Rh2Cu3 [I4/mmm], at a pressure of 16 GPa; HISS (remark: doubtful: it relaxed to a cell whose proportions differ from the given one's by over 8%); net moment 0.48 μB per atom
LaCuIn3 [I4mm]; HSEsol; theoretical band gap 0.00 eV
Sr2Pb [Fm-3m]; PET-OMat-S (machine-learned potential); shear modulus (Hill average) 14.18 GPa; Young's modulus (Hill average) 34.72 GPa; elastic constant C11 46.44 GPa; elastic constant C12 8.27 GPa; elastic constant C44 11.61 GPa; Poisson's ratio (Hill average) 0.224
CoPd2Ni3As3 [Amm2]; r²SCAN; density of states within about 0.4 eV of the Fermi level 0.480 states/eV per atom; highest zone-centre vibration of the computed cell 272.8 cm⁻¹; energy of mixing from CoNiAs and PdNiAs in the P-62m structure -3.098 meV/atom
WFe2ScN [P4/mmm]; r²SCAN; density of states within about 0.4 eV of the Fermi level 0.530 states/eV per atom; highest zone-centre vibration of the computed cell 774.3 cm⁻¹; largest spin moment on one atom 2.376 μB
Sc2InAlN4 [Pm], +1% uniaxial strain along [010]; r²SCAN; static permittivity 12.4
Au2HgSiTe4 [I-42m]; r²SCAN; lowest optical phonon at the zone centre (negative if imaginary) 10.17 cm⁻¹
scheelite-type barium molybdate; evGW@r2SCAN; theoretical band gap 7.21 eV [experiment: optical gap 4.47 eV (scheelite, powder, ball-milled 30 min at 850 rpm, crystallite size 27 nm, UV-Vis absorption)]